crystal	symmetry	system	theory	remark	result	experiment
triclinic Ti5Cu2O11	P-1, #2	spin polarisation off	r2SCAN+U	-	density 3.84 g cm⁻³	-
monoclinic Ti7O11N2	C2/m, #12	-	HSE06	-	atomic volume 11 A^3/atom	-
tetragonal ordered CdTe0.25Se0.75	I-42m, #121	-	r2SCAN	-	density 5.58 g cm⁻³; E_compound − E_competing phases 8 meV per atom; cohesive energy 2.48 eV/atom	-
orthorhombic Zn2BaO3	Cmc21, #36	-	HSE06	-	computed electronic band gap 3.6 eV	-
orthorhombic SnCs2Te4	Pnma, #62	-	a learned potential, on slabs that it relaxed and DFT didn't	-	Wulff-averaged surface energy from slabs optimized by a machine learning interatomic potential without DFT relaxation 0.28 J m⁻²; surface area share of the dominant form in the equilibrium morphology (slabs relaxed by ML potential, not DFT) 41 %; flatness of the Wulff construction from slabs optimized with a machine-learned interatomic potential and not with DFT 1.12; elongation of the equilibrium crystal shape from slabs relaxed with a machine-learned potential rather than DFT 1.48; sphericity Ψ of the Wulff construction from slabs optimized with a machine-learned interatomic potential and not with DFT 0.91	-
orthorhombic SnZr3	Cmcm, #63	-	r2SCAN	-	K_0 98 GPa	-
(110) orthorhombic NiLaSi2 surface	Cmcm, #63	-	PET-MAD	-	ΔE_ads of undissociated CH4 (relaxed and computed with an ML potential) -0.31 eV	-
triclinic Ta3BiSb12O32	P1, #1	-	r2SCAN	-	magnetic moment 0.0 μB/atom	-
(310) cubic Ga4Re12W13 surface	I-43m, #217	-	r2SCAN	-	work function 4.6 eV	-
hexagonal V6Ca10O25	P-6, #174	-	HSE06	-	computed electronic band gap 3.8 eV	-
(111) cubic BiBaCsTeO6 surface	F-43m, #216	-	r2SCAN	may be polar	surface energy γ 1.0 J m⁻²	-
WTeSe	Pnnm	(100) surface	r2SCAN+rVV10	-	surface energy γ 0.2 J m⁻²	-
magnesite (MgCO3)	R-3c, #167	-	r2SCAN+rVV10	-	self-trapping energy of the hole polaron 0.84 eV; position of the hole polaron level relative to the valence band edge 2.13 eV	-
monoclinic LaRb3O3	C2/m, #12	-	HSE06	-	computed electronic band gap 3.0 eV	-
NiPtSi2	P21/m	(11-1) surface, slab: large	r2SCAN	-	r2SCAN-calculated adsorption energy E_ads for H2O -0.57 eV	-
tetragonal PbInMg14	P4/mmm, #123	-	r2SCAN	-	magnetic moment 0.0 μB/atom	-
hexagonal Zr3InN2	P63/mmc, #194	-	r2SCAN	-	K_0 169 GPa	-
Hg2CdZnS4	P-4	-	r2SCAN	-	E_form -0.5 eV/atom	-
orthorhombic Ba2KAs	Cmcm, #63	-	r2SCAN+rVV10	-	E_form -0.7 eV/atom	-
orthorhombic Al2O3	Pbcn, #60	-	r2SCAN	-	shear modulus 164 GPa; modulus of elasticity 406 GPa	Al2O3 (R-3c): shear modulus 162 GPa (isotropic average); Al2O3 (phase not stated): Young's modulus 400 GPa (fiber)
anti-CdI2-type Ag2F	-	-	SCAN	-	E_form -0.8 eV/atom	formation enthalpy -211 kJ/mol (298.15 K)
tetragonal Sr2Ca2CuP3O12	I-4, #82	-	r2SCAN	-	K_0 77 GPa	-
monoclinic CuPrS2	P21/c, #14	-	r2SCAN+rVV10	-	density 5.57 g cm⁻³; E_compound − E_competing phases -34 meV per atom	-
Ti29O14N21	R-3	-	r2SCAN	-	density 4.89 g cm⁻³; E_compound − E_competing phases 43 meV per atom; cohesive energy 6.67 eV/atom; density of states at the Fermi level 0.29 per eV per atom	-